| compound | symmetry | system | method | remark | result |
|---|---|---|---|---|---|
| interstitial O in amorphous In-Ga oxide (In:Ga = 3:1) | - | at a site where it rests at charge 0 as a peroxide ion, with O bonded to Ga at 2.07 Å, In at 2.25 Å, In at 2.61 Å, and O bonded to In at 2.05 Å, In at 2.19 Å, Fermi level at the conduction band minimum, against ½O2 | DFT-r2SCAN | a learned potential made the glass; not checked against measurements, and a related check on crystals missed; one site in one model; includes a lasting rearrangement of the glass | formation energy in charge state -2 -0.13 eV |
| wurtzite AlN | P63mc | (Si_Al + Ti_Al) complex, charge +1, spin 1/2, about C1 symmetry, nucleus: Ti with 4 N at 1.95 to 2.06 Å, part of the defect and with the most spin | r²SCAN on HSE06 geometries | not checked against measurements | CQ(⁴⁷Ti) 30.7 MHz |